DFT results

Q: What does r2SCAN give for the (10-14) face of Tl2Zr3OF12 (#166) (top layer half a layer of F, then half a layer of F and F, from the bulk band edges)?
A: The E_vac − E_VBM is 7.9 eV.

Q: What does HSE06 give for the (010) surface of Cu2MnGeSe4 (Pmn21) (ending in 2 Se over 2 Cu, from the bulk band edges)?
A: The E_vac − E_VBM is 5.6 eV.

Task: estimate the r2SCAN+rVV10 result for the (112) face of ordered AlSb0.5As0.5 (#115) (top layer Al, then AlSbAs, from the bulk band edges).
Answer: E_vac − E_VBM 5.2 eV

Q: What does r2SCAN give for the (110) face of La3NbO7 (#63) (top layer half a layer of O, then O, from the bulk band edges)?
A: The E_vac − E_VBM is 5.7 eV.